| Crystal | System | Theory | Remark | Result |
|---|---|---|---|---|
| methyl-terminated amorphous SiO$_2$ with residual OH (2.8 Si-CH$_3$ and 1.4 OH per nm²), a model of SiOCH | reaction OH* + MeSH → SMe* + H2O (MeSH = methanethiol), in-plane cell area 1.45 nm², pressure of the gas 10 Pa | transition-state theory on HSE06-D3(BJ)//r2SCAN+rVV10 | r2SCAN+rVV10 missed its lab check on sticking probabilities; one patch of a glass that a learned potential made; the slab may have a lower form; with estimated vibrations | log10 of the net turnover frequency in s⁻¹ at 150 °C, neglecting competing reactions -12.8; log10 of the net turnover frequency in s⁻¹ at 250 °C, neglecting competing reactions -10.3; log10 of the net turnover frequency in s⁻¹ at 350 °C, neglecting competing reactions -8.7; log10 of the net turnover frequency in s⁻¹ at 450 °C, neglecting competing reactions -7.5 |
| OH-terminated amorphous Al$_2$O$_3$ (7.2 OH nm⁻²) | reaction O-H* + MoO2Cl2 → O-MoO2Cl* + HCl at a full inhibitor layer of butyltrihydroxysilane (bound by Si(nBu)(OH)3 + OH* → SiC4H11O3* + H2O; 3.6 per nm²), less one molecule per cell,, in-plane cell area 1.11 nm², pressure of the gas 10 Pa | transition-state theory on optB88-vdW//r2SCAN+rVV10 | not checked against measurements; an unconfirmed saddle; one patch of a glass that a learned potential made; the separated products may be too high; the slab has a lower form; with estimated vibrations | log10 of the net turnover frequency in s⁻¹ at 250 °C, neglecting competing reactions 4.2; log10 of the net turnover frequency in s⁻¹ at 400 °C, neglecting competing reactions 4.1; log10 of the net turnover frequency in s⁻¹ at 550 °C, neglecting competing reactions 3.8 |
| a-Si$_3$N$_4$ slab terminated by NH$_2$ (4.3 nm⁻²) and NH (4.3 nm⁻²) | reaction RuCpEt(CO)2 → Ru(C5H5)Et(CO)* + CO (RuCpEt(CO)2 = dicarbonyl(cyclopentadienyl)(ethyl)ruthenium) at a full inhibitor layer of acetic acid (bound by AcOH + NH2* → C2H3O2* + NH3; 4.3 per nm²), less one molecule per cell,, in-plane cell area 1.16 nm², pressure of the gas 10 Pa | transition-state theory on r2SCAN+rVV10 | not checked against measurements; an unconfirmed saddle; its edge-sharing tetrahedra may be unusually reactive; one patch of a glass that a learned potential made; the separated products may be too high; the slab has a lower form; with estimated vibrations | log10 of the net turnover frequency in s⁻¹ at 150 °C, neglecting competing reactions -19.6; log10 of the net turnover frequency in s⁻¹ at 250 °C, neglecting competing reactions -16.0; log10 of the net turnover frequency in s⁻¹ at 350 °C, neglecting competing reactions -13.5 |
| OH-terminated amorphous HfO$_2$ (6.7 OH nm⁻²) | reaction [C4H10N]* + HfCl4 → Cl* + [C4H10N]HfCl3 at a full inhibitor layer of butylamine (bound by BuNH2 + OH* → C4H10N* + H2O; 4.2 per nm²), in-plane cell area 1.19 nm², pressure of the gas 10 Pa | transition-state theory on HSE06-D3(BJ)//r2SCAN+rVV10 | not checked against measurements; one patch of a glass that a learned potential made; with estimated vibrations | log10 of the net turnover frequency in s⁻¹ at 150 °C, neglecting competing reactions -1.9; log10 of the net turnover frequency in s⁻¹ at 250 °C, neglecting competing reactions -1.8; log10 of the net turnover frequency in s⁻¹ at 350 °C, neglecting competing reactions -1.8 |
| Pt(111) (clean surface) | reaction Mo(cht)(CO)3 → Mo(cht)(CO)2* + CO* (Mo(cht)(CO)3 = tricarbonyl(cycloheptatriene)molybdenum), in-plane cell area 1.07 nm², pressure of the gas 10 Pa | transition-state theory on r2SCAN+rVV10 | this method missed its lab check on sticking probabilities; a lower, reacted state exists; crowded by its periodic images; its electronic state is in doubt; the adsorbed molecule has a nearly broken bond; the product can fall back, so it assumes a further step that takes 1 s | log10 of the net turnover frequency in s⁻¹ at 150 °C, neglecting competing reactions -0.2; log10 of the net turnover frequency in s⁻¹ at 250 °C, neglecting competing reactions 0.2; log10 of the net turnover frequency in s⁻¹ at 350 °C, neglecting competing reactions 0.4; log10 of the net turnover frequency in s⁻¹ at 450 °C, neglecting competing reactions 0.6 |
| bare TiN(100) | reaction GaMe3 → GaMe2* + Me* (GaMe3 = trimethylgallium), 1.16 nm² cell, gas at 10 Pa | transition-state theory on optB88-vdW//r2SCAN+rVV10 | r2SCAN+rVV10 missed its lab check on sticking probabilities; the product can fall back, so it assumes a further step that takes 1 s; the saddle may be that of another motion; with estimated vibrations | log10 of the net turnover frequency in s⁻¹ at 150 °C, neglecting competing reactions -6.6; log10 of the net turnover frequency in s⁻¹ at 250 °C, neglecting competing reactions -7.9; log10 of the net turnover frequency in s⁻¹ at 350 °C, neglecting competing reactions -9.0; log10 of the net turnover frequency in s⁻¹ at 450 °C, neglecting competing reactions -9.8 |
| bare Ru(0001) | reaction Hf(NMe2)4 → Hf(NMe2)3* + NMe2* (Hf(NMe2)4 = tetrakis(dimethylamido)hafnium) at a full inhibitor layer of diethyl sulfide (bound by Et2S → C2H5S* + C2H5*; 2.5 per nm²), 1.57 nm² cell, gas at 10 Pa | transition-state theory on r2SCAN+rVV10 | not checked against measurements; a product has no bond to the surface, and might desorb; an unconfirmed saddle; includes a rearrangement of the surface; the inhibitors move aside, over an unknown barrier; the product can fall back, so it assumes a further step that takes 1 s; with estimated vibrations | log10 of the net turnover frequency in s⁻¹ at 150 °C, neglecting competing reactions -19.1; log10 of the net turnover frequency in s⁻¹ at 250 °C, neglecting competing reactions -19.3; log10 of the net turnover frequency in s⁻¹ at 350 °C, neglecting competing reactions -19.4 |
| bare Mo(110) | reaction Mo(NtBu)2(NMe2)2 → Mo(NtBu)(NMe2)2* + NtBu* (Mo(NtBu)2(NMe2)2 = bis(tert-butylimido)bis(dimethylamido)molybdenum), 1.54 nm² cell, gas at 10 Pa | transition-state theory on optB88-vdW//r2SCAN+rVV10 | r2SCAN+rVV10 missed its lab check on sticking probabilities | log10 of the net turnover frequency in s⁻¹ at 150 °C, neglecting competing reactions 4.2; log10 of the net turnover frequency in s⁻¹ at 250 °C, neglecting competing reactions 4.1; log10 of the net turnover frequency in s⁻¹ at 350 °C, neglecting competing reactions 4.1; log10 of the net turnover frequency in s⁻¹ at 450 °C, neglecting competing reactions 4.0 |
| W(110) (clean surface) | reaction [C4H12NSi]* + Zr(NMe2)4 → NMe2* + [C4H12NSi]Zr(NMe2)3* (Zr(NMe2)4 = tetrakis(dimethylamido)zirconium) at a full inhibitor layer of bis(dimethylamino)dimethylsilane (bound by SiMe2(NMe2)2 → SiC4H12N* + C2H6N*; 1.3 per nm²), in-plane cell area 1.48 nm², pressure of the gas 10 Pa | transition-state theory on optB88-vdW//r2SCAN+rVV10 | not checked against measurements; from a constrained structure, not a true saddle; the final products' energy is unknown; with estimated vibrations | log10 of the net turnover frequency in s⁻¹ at 150 °C, neglecting competing reactions -32.0; log10 of the net turnover frequency in s⁻¹ at 250 °C, neglecting competing reactions -27.2; log10 of the net turnover frequency in s⁻¹ at 350 °C, neglecting competing reactions -24.0 |
| Cu$_2$O(100) with 5.6 bridging OH/nm² (model of native copper oxide) | reaction O-H* + MoO2Br2 → O-MoO2Br* + HBr, in-plane cell area 1.43 nm², pressure of the gas 10 Pa | transition-state theory on rev-vdW-DF2//r2SCAN+rVV10 | this method missed its lab check on sticking probabilities; an electron probably moves on adsorption; its electronic state is in doubt; the path was followed in a higher electronic state | log10 of the net turnover frequency in s⁻¹ at 150 °C, neglecting competing reactions 2.9; log10 of the net turnover frequency in s⁻¹ at 250 °C, neglecting competing reactions 2.2; log10 of the net turnover frequency in s⁻¹ at 350 °C, neglecting competing reactions 1.7; log10 of the net turnover frequency in s⁻¹ at 450 °C, neglecting competing reactions 1.4 |
| bare Co(0001) | reaction Ru(EtCp)2 → Ru(EtCp)* + EtCp* (Ru(EtCp)2 = bis(ethylcyclopentadienyl)ruthenium) at a full inhibitor layer of 3-hexyne (bound by hexyne → C6H9* + ½ H2; 3.4 per nm²), less one molecule per cell,, 1.47 nm² cell, gas at 10 Pa | transition-state theory on rev-vdW-DF2//r2SCAN+rVV10 | not checked against measurements; from a constrained structure, not a true saddle; the final products' energy is unknown; with estimated vibrations | log10 of the net turnover frequency in s⁻¹ at 150 °C, neglecting competing reactions -26.8; log10 of the net turnover frequency in s⁻¹ at 250 °C, neglecting competing reactions -21.9; log10 of the net turnover frequency in s⁻¹ at 350 °C, neglecting competing reactions -18.6 |
| (0001)-oriented wurtzite ZnO with a hydroxyl-terminated surface carrying 5.6 bridged OH groups/nm² | reaction OH* + BuSH → SBu* + H2O (BuSH = butanethiol), in-plane cell area 1.08 nm², pressure of the gas 10 Pa | transition-state theory on HSE06-D3(BJ)//r2SCAN+rVV10 | r2SCAN+rVV10 missed its lab check on sticking probabilities; an upper limit; includes a rearrangement of the surface; no saddle was found; the polar slab has an unscreened field; with estimated vibrations | log10 of the net turnover frequency in s⁻¹ at 150 °C, neglecting competing reactions 4.4; log10 of the net turnover frequency in s⁻¹ at 250 °C, neglecting competing reactions 4.4; log10 of the net turnover frequency in s⁻¹ at 350 °C, neglecting competing reactions 4.3; log10 of the net turnover frequency in s⁻¹ at 450 °C, neglecting competing reactions 4.3 |
| amorphous Ta2O5 with 4.7 OH per nm² | reaction O-[C3H9Si]* + HfCl4 → O-HfCl3* + [C3H9Si]Cl at a full inhibitor layer of (dimethylamino)trimethylsilane (bound by SiMe3(NMe2) + H* → SiC3H9* + C2H7N; 3.9 per nm²), less one molecule per cell,, 1.27 nm² cell, gas at 10 Pa | transition-state theory on r2SCAN+rVV10 | not checked against measurements; one patch of a glass that a learned potential made; the slab has a lower form; with estimated vibrations | log10 of the net turnover frequency in s⁻¹ at 150 °C, neglecting competing reactions -14.8; log10 of the net turnover frequency in s⁻¹ at 250 °C, neglecting competing reactions -12.1; log10 of the net turnover frequency in s⁻¹ at 350 °C, neglecting competing reactions -10.2 |
| Cu(111) (clean surface) | reaction HfCpCl3 → Hf(C5H5)Cl2* + Cl* (HfCpCl3 = trichloro(cyclopentadienyl)hafnium) at a full inhibitor layer of acetylacetone (enol) (bound by Hacac → C5H7O2* + ½ H2; 2.7 per nm²), in-plane cell area 1.48 nm², pressure of the gas 10 Pa | transition-state theory on rev-vdW-DF2//r2SCAN+rVV10 | not checked against measurements; a higher saddle may lie on the way; the inhibitors move aside, over an unknown barrier; the product can fall back, so it assumes a further step that takes 1 s; with estimated vibrations | log10 of the net turnover frequency in s⁻¹ at 150 °C, neglecting competing reactions -15.6; log10 of the net turnover frequency in s⁻¹ at 250 °C, neglecting competing reactions -15.3; log10 of the net turnover frequency in s⁻¹ at 350 °C, neglecting competing reactions -15.0 |